Calculations on Ru(C6H6)(CHD)-based thermal ALD of Ru on a Ru(0001) substrate with H2O as the counter-reactant (doses: 10 Pa for 2 s then 100 Pa for 10 s, with 5 s purges, chd: 1,3-cyclohexadiene) with a mean-field microkinetic model on rev-vdW-DF2 (worse than guessing on published processes) (remark: this model missed its lab check; the model has no sink for the precursor's carbon, so any that stays limits growth; unlimited, CVD-like growth from an endless supply of gas, with solid C favoured) yield a net Ru gain per ALD cycle at a substrate temperature of 100 °C of 5.1 atoms/nm².